Simulation summary

crystal & symmetry & system & method & remark & result & experiment \\
\hline
K4InI3Br2 & C2/m & +3% uniaxial strain along [010] & HLE16 & - & average high-frequency dielectric constant 2.556; polarization-averaged long-wavelength refractive index 1.599 & - \\
Mg2PN3 & Cmc21 & -1% biaxial strain in the (100) plane & r2SCAN & - & total energy per atom referenced to zero strain 1.995 meV per atom; average in-plane stress (tensile positive) -2.971 GPa & - \\
TiAg$_{3}$ & P6$_{3}$/mmc & +1% equibiaxial strain in (0001) & HSE03 & - & magnetic moment per atom 0.51 μB per atom & - \\
Ti$_{5}$HfN$_{6}$ & P$\bar{3}$m1 & - & PBEsol & - & ρ$_{ab}$ (phonon-limited, 300 K) 17.59 μΩ-cm; phonon-limited resistivity along the c axis at room temperature 17.17 μΩ-cm; electron-phonon coupling constant λ 0.673; mean free path of electrons at room temperature 4.303 nm & - \\
FeNi$_{5}$ & Cmmm & - & PBEsol & - & lowest q = 0 optical phonon frequency ν$_{opt}$ (minus sign if imaginary) 192.5 cm-1 & - \\
ordered Sn$_{0.25}$Ge$_{0.5}$Si$_{0.25}$Te$_{2}$ & P$\bar{4}$ & - & r2SCAN+D3(BJ)-ATM & - & atomic volume 35.4 Å^3/atom & - \\
MgPb$_{2}$Sn$_{2}$Te$_{5}$ & Imm2 & - & SevenNet-l3i5 (machine-learned potential) & without LO-TO splitting & ω$_{max}$(Γ) 175 cm-1 & - \\
CuAlSeS & Pm & - & r2SCAN & - & ΔH$_{f}$ -0.73 eV atom⁻¹ & - \\
ordered Cs$_{0.25}$Rb$_{0.75}$Br$_{2}$ & Cm & - & optPBE-vdW & - & atomic volume 43.0 Å^3/atom & - \\
rock-salt zirconium carbide & Fm$\bar{3}$m & -1.5% equibiaxial strain in (110) & PET-OMAD-S (machine-learned potential) & without LO-TO splitting & ω$_{max}$(Γ) 453 cm-1 & unstrained ZrC (Fm-3m): zone-centre TO phonon = 13 THz (zone-centre optical mode, TO and LO not distinguished) \\
ordered Zn$_{0.5}$Cd$_{0.5}$HOCl & P3m1 & - & DD-RSH-CAM & - & calculated smallest valence-to-conduction band gap at the same k-point 5.837 eV & - \\
LiFeF4 & Cmmm & -0.8% uniaxial strain along [100] & r2SCAN & - & atomic volume 10.7 Å^3/atom & - \\
Zr4SeS & C2/m & - & optB88-vdW & - & near-Fermi-level density of states (DOS, window half-width ≈ 0.4 eV) 0.614 states/eV per atom & - \\
Ta$_{2}$Ge$_{3}$ & I4/mmm & - & HSE06 & - & lowest q = 0 optical phonon frequency ν$_{opt}$ (minus sign if imaginary) 79.30 cm-1 & - \\
MoPt3 & I4/mmm & - & r2SCAN+SOC & - & ΔH$_{f}$ -0.26 eV atom⁻¹ & - \\
CaMgYWO$_{6}$ & Cm & - & MACE-MPA-0 (machine-learned potential) & without LO-TO splitting & ω$_{max}$(Γ) 720 cm-1 & - \\